First-principles data

Formula & Space group & Case & Functional & Result \\
\hline
In$_4$S$_3$SeTe$_2$ & R3m, No. 160 & on the lattice of Sb4S3SeTe2 & r²SCAN+D3(BJ) & near-Fermi-level density of states (DOS, window half-width ≈ 0.2 eV) 0.137 states/eV per atom \\
Mg2HfZr3In6 & I4mm & - & DFT-PBEsol & average volume per atom 21.4 Å3/atom \\
MnFeLaSi$_2$ & I$\bar{4}$m2, No. 119 & - & DFT-PBEsol & magnetic moment per atom 0.51 μB per atom \\
Hg$_2$CdS$_3$ & Cmc2$_1$, No. 36 & - & MACE-MPA-0+D3(BJ) (machine-learned potential) & modulus of rigidity (Hill average) 12.01 GPa; VRH Young's modulus 33.59 GPa; polycrystalline Poisson's ratio ν (Hill average) 0.398; longitudinal acoustic velocity (polycrystalline average) 3.292 km s⁻¹; polycrystalline transverse sound velocity 1.356 km s⁻¹; elastic Debye temperature θ$_D$ 154.6 K \\
Mg2NbPd3 & P4/mmm & +2% biaxial strain in the (100) plane & optB86b-vdW & calculated band-gap energy 0.00 eV \\
InAuMg$_2$Se$_4$ & Cm, No. 8 & - & DFT-HSE06 & volumetric mass density 5.181 g cm⁻³; mean distance to the closest neighbouring atom 2.560 Å; cell length a 15.51 Å; length of lattice vector b 4.254 Å; unit cell dimension c 7.451 Å; angle β between the conventional lattice vectors a and c 118.1 ° \\
TaZrHf$_2$Si$_2$ & Fmm2, No. 42 & - & DFT-r2SCAN & dimensionless electron–phonon coupling λ$_{el}$-ph 0.281; 300 K electron mean free path 7.920 nm \\
Al$_4$Pd$_5$Zn & P4/mmm, No. 123 & on the lattice of MgPd5Al4 & DFT-PBEsol & basal-plane resistivity due to electron-phonon scattering at 300 K 10.54 uOhm cm; ρ$_{ph}$(300 K) along c 10.98 uOhm cm; dimensionless electron–phonon coupling λ$_{el}$-ph 0.479; 300 K electron mean free path 10.78 nm \\
In$_6$N$_5$P & P31m, No. 157 & - & DFT-HSE06 & calculated direct gap E$_g$,dir 0.595 eV; hole effective mass (harmonic mean over directions) 0.190 m0 \\
InMgNO & Pmc2$_1$, No. 26 & - & DFT-PBEsol & E$_{form}$ -1.19 eV/atom \\
Ag$_2$Pt$_3$ & C2/m, No. 12 & - & optB88-vdW & near-Fermi-level density of states (DOS, window half-width ≈ 0.4 eV) 0.856 states/eV per atom \\
In2BP3 & I-4m2 & -1.2% biaxial strain in the (001) plane & DFT-PBEsol & calculated band-gap energy 0.16 eV \\